the reaction MoCl5* → MoCl4* + Cl* on Mo(321) precovered with 10.8 H per nm², 1.11 nm² cell by harmonic transition-state theory on RPBE//rev-vdW-DF2 (remark: it may split as it lands; the saddle has no imaginary mode on a rigid slab; the layer rearranges into a higher form than its reference, and a lower one may exist; may be too fast, as any rise to the separated fragments isn't counted; further bonds break past the saddle) => log10 of the rate constant of the forward reaction in s⁻¹ at 200 °C 10.1, log10 of the rate constant of the forward reaction in s⁻¹ at 300 °C 10.6, log10 of the rate constant of the forward reaction in s⁻¹ at 400 °C 10.9
reaction RuO(cymene)* → RuO* + cymene* on Ru(10-11), cymene: p-cymene by harmonic transition-state theory on rev-vdW-DF2 (remark: this method missed its lab check on barriers; an adsorbate's ring lies on the surface, and has nearly left its metal; the barrier may be far too high, as the path may not begin at the reactant's lowest pose) => log10 of the rate constant of the forward reaction in s⁻¹ at 200 °C 5.3, log10 of the rate constant of the forward reaction in s⁻¹ at 300 °C 6.7, log10 of the rate constant of the forward reaction in s⁻¹ at 400 °C 7.7